DFT results

With DFT-LDA, we obtain for K2CaMgF6 (Fm-3m) (remark: doubtful: it includes the strain energy of another functional's geometry) a ΔH_mix relative to KMgF3 (Pm-3m) and KCaF3 (Pm-3m) of -3.447 meV atom⁻¹.